DFT (PBEsol) predicts that Hg₄ZnSe₄Te (space group Imm2) has an average volume per atom of 28.6 A^3/atom.
PET-MAD-S 1.6 (machine-learned potential) predicts that CdZn3Se3Te (space group P3m1) has a C44 of 19.10 GPa, a polycrystalline Poisson's ratio ν (Hill average) of 0.311, a polycrystalline longitudinal sound velocity of 3.909 km/s, a transverse sound velocity vt of the polycrystalline aggregate of 2.049 km/s and a Debye temperature derived from elastic moduli of 231.3 K.